DFT results

r2SCAN+rVV10 predicts that neutral V_{Hf} in Fe₅Hf in F-43m, No. 216 (Fe-rich environment, 24 atoms per supercell) (remark: doubtful: it includes the strain energy of another functional's geometry) has a formation energy E_f of 4.86 eV.